crystal	symmetry	functional	mean distance from Sb to its 7 nearest neighbours [Å]	mean distance from As to its 7 nearest neighbours [Å]
Mg2Sb3As	Cm	r²SCAN	3.121	3.058